Simulation summary

| crystal | system | theory | remark | result |
|---|---|---|---|---|
| bare Mo(110) surface | reaction ZnEt2 → C4H9Zn* + H* (by C-H scission; ZnEt2 = diethylzinc) at a full inhibitor layer of butanethiol (bound by BuSH → C4H9S* + ½ H2; 5.9 per nm²), less one molecule per cell,, surface cell area 1.54 nm² | rev-vdW-DF2//r2SCAN+rVV10 | not checked against measurements; other bonds change too; the top may be a constrained point on the way into the layer | apparent activation energy relative to the separated reactants -0.06 eV; transition-state energy difference between the inhibited and uninhibited surfaces (inhibited − uninhibited, each at its best site) 1.35 eV |
| bare Cu(110) | reaction Ru(EtCp)2 → Ru(EtCp)* + EtCp* (Ru(EtCp)2 = bis(ethylcyclopentadienyl)ruthenium), 1.08 nm² cell | r2SCAN+rVV10 | this method missed its lab check on barriers; the saddle covers only part of the step | apparent activation energy relative to the separated reactants -0.29 eV |